Calculated properties

FeCo2B (space group Pnma) was studied in r²SCAN (remark: doubtful: it includes the strain energy of another functional's geometry), where its formation energy from the elements equals -0.18 eV/atom.